Crystal; Theory; Remark; log₁₀ of the desorption rate coefficient in s⁻¹ at 200 °C; log₁₀ of the desorption rate coefficient in s⁻¹ at 300 °C; log₁₀ of the desorption rate coefficient in s⁻¹ at 400 °C
adsorbed HF on Mo(321); detailed balance with unit sticking on rev-vdW-DF2; this method missed its lab check on binding energies; 8.8; 9.8; 10.5